At the MACE-MPA-0+D3(BJ) (machine-learned potential) level, LaYbH2O4 (Pm) shows a volume of 12 Å³/atom.

At the HSEsol level, LaCo2GeN (Cmcm) (remark: doubtful) shows a volume of 15 Å³/atom.

According to DFT (PBEsol), HfZrIr2W2 (Imm2) has a volume of 17 Å³/atom.

At the DFT (PBEsol) level, MnFeCo6Ni6 (P-6) shows a volume of 11 Å³/atom.